First-principles data

wurtzite-type GaN with calcium substituted on 25% and tin on 25% of the cation sites, zero pressure, one Ga24Ca12Sn12N48 SQS, single-domain state
functional: DFT (r2SCAN)
remark: not checked against measurements; the gap is narrow, which makes responses unsure
piezoelectric modulus e33: 1.19 C/m²
piezoelectric modulus e31: -0.48 C/m²
piezoelectric modulus e15: -0.31 C/m²
piezoelectric modulus e31,f of a laterally clamped film: -1.01 C/m²

polar orthorhombic (Pca21) HfO2, (111) film at +1% biaxial strain, single domain, axis 1 the long one and 3 along the polarization as counted from fluorite
functional: DFT (LDA)
remark: not checked against measurements
piezoelectric modulus e33: -1.37 C/m²
piezoelectric modulus e31: -1.49 C/m²
piezoelectric modulus e32: -1.38 C/m²
piezoelectric modulus e15: -0.22 C/m²
piezoelectric modulus e24: 0.71 C/m²

polar o-ZrO2 co-doped with cation-site Nb (6.25%) and anion-site N (3.12%), mechanically free, single Zr30Nb2O62N2 SQS, monodomain, long axis as 1, polarization as 3, sign of P taken from the fluorite reference
functional: r²SCAN+rVV10
remark: not checked against measurements
piezoelectric modulus e33: -1.69 C/m²
piezoelectric modulus e31: -2.09 C/m²
piezoelectric modulus e32: -2.16 C/m²
piezoelectric modulus e15: -0.35 C/m²
piezoelectric modulus e24: 0.82 C/m²

polar o-Hf0.5Zr0.5O2 with 6.25% of the cations replaced by Zn and 3.12% of the O sites left vacant as compensation, mechanically free, single Hf15Zr15Zn2O62 SQS, monodomain, long axis as 1, polarization as 3, sign of P taken from the fluorite reference
functional: hybrid DFT (HSE06)
remark: not checked against measurements
piezoelectric modulus e33: -0.82 C/m²
piezoelectric modulus e31: -1.29 C/m²
piezoelectric modulus e32: -1.23 C/m²
piezoelectric modulus e15: -0.09 C/m²
piezoelectric modulus e24: 0.63 C/m²

orthorhombic Pca2₁ Hf0.5Zr0.5O2, (001) layer strained biaxially by +2%, random alloy modelled by a single Hf16Zr16O64 SQS, no domain walls, long axis as 1 and polarization direction as 3, fluorite taken as the nonpolar reference
functional: DFT (LDA)
remark: not checked against measurements
piezoelectric modulus e33: -2.17 C/m²
piezoelectric modulus e31: -2.21 C/m²
piezoelectric modulus e32: -1.75 C/m²
piezoelectric modulus e15: -0.43 C/m²
piezoelectric modulus e24: 0.59 C/m²

wurtzite-type GaN with strontium substituted on 12.5% and tin on 12.5% of the cation sites, zero pressure, one Ga36Sr6Sn6N48 SQS, single-domain state
functional: hybrid DFT (HSE06)
remark: not checked against measurements
piezoelectric modulus e33: 0.77 C/m²
piezoelectric modulus e31: -0.39 C/m²
piezoelectric modulus e15: -0.30 C/m²
piezoelectric modulus e31,f of a laterally clamped film: -0.65 C/m²

wurtzite-type AlN with zinc substituted on 8.33% and silicon on 8.33% of the cation sites, (0001) film, biaxial strain ε = -2%, one Al40Zn4Si4N48 quasirandom cell, no domain walls
functional: DFT (LDA)
remark: not checked against measurements
piezoelectric modulus e33: 1.19 C/m²
piezoelectric modulus e31: -0.76 C/m²
piezoelectric modulus e15: -0.50 C/m²
piezoelectric modulus e31,f of a laterally clamped film: -1.09 C/m²

polar o-Hf0.5Zr0.5O2 with 6.25% of the cations replaced by Sr and 3.12% of the O sites left vacant as compensation, (001) layer strained biaxially by -2%, random alloy modelled by a single Hf15Zr15Sr2O62 SQS, no domain walls, long axis as 1 and polarization direction as 3, fluorite taken as the nonpolar reference
functional: DFT (LDA)
remark: not checked against measurements; functionals disagree widely
piezoelectric modulus e33: -1.29 C/m²

polar o-Hf0.5Zr0.5O2 with 6.25% of the cations replaced by Sc and 1.56% of the O sites left vacant as compensation, (111) layer strained biaxially by -2%, random alloy modelled by a single Hf15Zr15Sc2O63 SQS, no domain walls, long axis as 1 and polarization direction as 3, fluorite taken as the nonpolar reference
functional: DFT (LDA)
remark: not checked against measurements
piezoelectric modulus e33: -1.86 C/m²
piezoelectric modulus e31: -0.56 C/m²
piezoelectric modulus e32: -1.55 C/m²
piezoelectric modulus e15: -0.04 C/m²
piezoelectric modulus e24: 0.79 C/m²

orthorhombic Pca2_1 HfO2 with Al and Sc on 6.25% and 6.25% of the cation sites and compensating V_O on 3.12% of the O sites, mechanically free, single Hf28Al2Sc2O62 SQS, monodomain, long axis as 1, polarization as 3, sign of P taken from the fluorite reference
functional: r²SCAN+rVV10
remark: not checked against measurements; functionals disagree widely
piezoelectric modulus e33: 0.41 C/m²

orthorhombic Pca2₁ ZrO2, (101) film with εxx = εyy = -2% in the film plane, monodomain, index 1 for the long axis, index 3 for the polarization direction relative to fluorite
functional: DFT-PBEsol
remark: not checked against measurements
piezoelectric modulus e33: -1.91 C/m²
piezoelectric modulus e31: -1.41 C/m²
piezoelectric modulus e32: -2.23 C/m²
piezoelectric modulus e15: -0.24 C/m²
piezoelectric modulus e24: 0.74 C/m²

polar orthorhombic (Pca21) ZrO2 with Gd on 6.25% of the cation sites and compensating vacancies on 1.56% of the O sites, (001) film at 0% biaxial strain, one quasi-random Zr30Gd2O63 cell, single domain, axis 1 the long one and 3 along the polarization as counted from fluorite
functional: DFT (LDA)
remark: not checked against measurements
piezoelectric modulus e33: -1.32 C/m²
piezoelectric modulus e31: 0.36 C/m²
piezoelectric modulus e32: -1.50 C/m²
piezoelectric modulus e15: 0.07 C/m²
piezoelectric modulus e24: 0.97 C/m²

polar o-Hf0.5Zr0.5O2 with 6.25% of the cations replaced by Ca and 3.12% of the O sites left vacant as compensation, mechanically free, single Hf15Zr15Ca2O62 SQS, monodomain, long axis as 1, polarization as 3, sign of P taken from the fluorite reference
functional: DFT (r2SCAN)
remark: not checked against measurements
piezoelectric modulus e33: -1.02 C/m²
piezoelectric modulus e31: -1.16 C/m²
piezoelectric modulus e32: -1.53 C/m²
piezoelectric modulus e15: -0.20 C/m²
piezoelectric modulus e24: 0.59 C/m²

Y-substituted wurtzite Al0.83Sc0.17N (16.7% cation-site substitution), zero pressure, one Al32Sc8Y8N48 SQS, single-domain state
functional: DFT (LDA)
remark: not checked against measurements
piezoelectric modulus e33: 2.49 C/m²
piezoelectric modulus e31: -0.79 C/m²
piezoelectric modulus e15: -0.37 C/m²
piezoelectric modulus e31,f of a laterally clamped film: -2.36 C/m²

wurtzite-type AlN with magnesium substituted on 25% and tantalum on 12.5% of the cation sites, (0001) film, biaxial strain ε = -2%, one Al30Mg12Ta6N48 quasirandom cell, no domain walls
functional: DFT (r2SCAN)
remark: not checked against measurements
piezoelectric modulus e33: 1.41 C/m²
piezoelectric modulus e31: -0.64 C/m²
piezoelectric modulus e15: -0.41 C/m²
piezoelectric modulus e31,f of a laterally clamped film: -1.18 C/m²

orthorhombic Pca2_1 HfO2 with Y and Si on 12.5% and 6.25% of the cation sites and compensating V_O on 3.12% of the O sites, mechanically free, single Hf26Y4Si2O62 SQS, monodomain, long axis as 1, polarization as 3, sign of P taken from the fluorite reference
functional: DFT (LDA)
remark: not checked against measurements; functionals disagree widely
piezoelectric modulus e33: -1.41 C/m²